DFT results

Calculations on CsLu₂CuTeSe₃ in No. 63 with r2SCAN+rVV10 yield a volume of 27 Å³ per atom. With r²SCAN, we obtain for the (100) surface plane of LuTi₇N₈ in No. 225 a surface energy of 1.4 J/m². Calculations on ordered GaSb₀.₂₅As₀.₇₅ in No. 156 with r2SCAN+rVV10 yield a volume of 24 Å³ per atom. Calculations on In3Mo2Te4Se3 in P-6 with HSE06 yield a calculated band gap of 1.1 eV. With r²SCAN, we obtain for the (0001) surface plane of ZrIrAs in No. 186 a surface energy of 1.5 J/m². With r2SCANh, we obtain for Li₇Ag₂Ta₁₅O₄₄ in No. 146 a volume of 12 Å³ per atom. With the study of doping limits (r2SCAN+rVV10, against HSE06's band edges), we obtain for NaYZn₂S₄ in No. 164 a p-type doping limit above the valence-band top of 0.36 eV and a n-type doping limit below the conduction-band bottom of 0.24 eV. Calculations on 4H-SiC with HSE06 yield a net magnetic moment of 0.0 μB per atom.